MoTaS4 (P-6m2) / r2SCAN+D3(BJ) / formation energy: -1.16 eV per atom
B2 RhAl (Pm3̄m) / PBE / volume: 13.6 Å³ per atom
B₃NPAs (P3m1) / PBEsol / elastic constant C44: 119.8 GPa / Poisson's ratio (Hill average): 0.282 / Vickers hardness (empirical estimate): 13.88 GPa / longitudinal speed of sound in a polycrystal: 8.645 km/s / transverse speed of sound in a polycrystal: 4.760 km/s / elastic Debye temperature: 723.7 K
SnZnO₂ (Pmma) / rVV10 / lattice constant a: 5.577 Å / lattice constant b: 5.593 Å / lattice constant c: 4.682 Å / density: 4.914 g/cm³ / mean distance to the nearest neighbour: 2.088 Å
FeCoF₂Cl₂ (Cmmm) / LDA / volume: 13.8 Å³ per atom
SnC₂O₆ (C222) / PBEsol / hole mass (harmonic mean over directions): 2.292 m_e
TiSiN₂O (Cm) / PBEsol / mean electron effective mass: 1.72 electron masses
ordered Hf₀.₂₅Ti₀.₇₅O₂ (Immm), +2% uniaxial strain along [010] / MACE-MPA-0+D3(BJ) (machine-learned potential) / volume: 11.2 Å³ per atom
Sn2SSe3, sheet / HSE06@PBE / calculated band gap: 1.45 eV
Rh₅PtB₆ (R32), -1% biaxial strain in the (0001) plane / PBEsol / calculated band gap: 0.00 eV
Au₂Ga₃AlP₆ (Cm) / r2SCAN (remark: doubtful: it includes the strain energy of another functional's geometry) / formation energy: -0.24 eV per atom
Ga2AlN3 (Imm2), +2% uniaxial strain along [010] / r2SCAN (remark: without LO-TO splitting) / highest zone-center phonon frequency: 697 cm⁻¹
NiAl₃ (R3̄m) / AM05 / formation energy: -0.22 eV per atom [lab value: NiAl3 (Pnma): formation enthalpy = -150.62 kJ/mol (298 K)]
In2PSb (P-4m2), P-4m2 order with 67% unlike pairs / PBE+D3 (remark: doubtful: it includes the strain energy of another functional's geometry) / energy relative to the Pmm2 order: 3.452 meV/atom
CaVO₃ (Cmcm) / r2SCAN / volume: 16.8 Å³ per atom
zincblende AlAs, +1.5% uniaxial strain along [001] / PBE / energy relative to the unstrained cell: 1.209 meV/atom / uniaxial stress, positive in tension: 1.124 GPa
ReVS₄ (P3̄m1) / r2SCAN / density of states within about 0.4 eV of the Fermi level: 0.511 states/eV per atom / spin polarisation near the Fermi level: -1.26 % / largest spin moment on one atom: 0.726 μB
Sr₂ZrGeO₆ (Fm3̄m) / PBEsol / formation energy: -2.92 eV per atom
Sn₂S₂SeTe (P3m1), +1% biaxial strain in the (0001) plane / r2SCAN+rVV10 / density of states within about 0.2 eV of the Fermi level: 0.214 states/eV per atom
cotunnite-type SrH₂ (Pnma) / MACE-MPA-0 (machine-learned potential) / shear modulus (Hill average): 21.78 GPa / Young's modulus (Hill average): 53.96 GPa / Poisson's ratio (Hill average): 0.239 / longitudinal speed of sound in a polycrystal: 4.405 km/s / transverse speed of sound in a polycrystal: 2.582 km/s / elastic Debye temperature: 344.1 K
Sr₂InVO₆ (Fm3̄m), on the lattice of Sr2InTaO6 / r2SCAN / mean electron effective mass: 2.36 electron masses
TiAl3C3 (P63/mmc) / LAK (remark: doubtful: it includes the strain energy of another functional's geometry) / formation energy: -0.36 eV per atom
FeMoSi₂ (P2₁), +1% biaxial strain in the (001) plane / PBEsol / longest distance from Mo to its first shell of neighbours: 2.890 Å / strain normal to the (001) plane: -0.969 %
AuCuSn₈ (C222), -1% uniaxial strain along [100] / PBEsol / energy relative to the unstrained cell: 0.588 meV/atom / uniaxial stress, positive in tension: -0.506 GPa
TiAs (Fm3̄m) / PBE / formation energy: -0.83 eV per atom [lab value: TiAs (P63/mmc): formation enthalpy = -35.8 kcal/mol (298 K)]
Au2PbPSb (Amm2), +1.2% uniaxial strain along [010] / PBE / density of states within about 0.2 eV of the Fermi level: 0.348 states/eV per atom
Mg₄As₂Te (P6̄m2) / r2SCAN / volume: 29.6 Å³ per atom
WS₂ (P6₃/mmc), +1.2% biaxial strain in the (0001) plane / GFN1-xTB (tight binding) / energy relative to the unstrained cell: 3.558 meV/atom / mean in-plane stress, positive in tension: 2.729 GPa
ordered Sn₀.₃₇₅Si₀.₁₂₅Ge₀.₅ (P3m1), -2.4% biaxial strain in the (11-20) plane / PBEsol / calculated band gap: 0.00 eV
Ag₅InSnSb (Pmm2), -3% biaxial strain in the (001) plane / PW91 / density of states within about 0.2 eV of the Fermi level: 0.317 states/eV per atom / energy relative to the unstrained cell: 2.254 meV/atom / mean in-plane stress, positive in tension: -0.394 GPa
W₃Se₅S, two-dimensional (2D) nanosheet, +2% biaxial strain in its plane / PBEsol / mean distance to the nearest neighbour: 2.480 Å / height between the outermost atoms: 3.353 Å / shortest distance from S to its first shell of neighbours: 2.408 Å / longest distance from S to its first shell of neighbours: 2.408 Å
In4PAs2Sb (R3m), -0.75% biaxial strain in the (0001) plane / PET-OMat-S (machine-learned potential) / volume: 30.2 Å³ per atom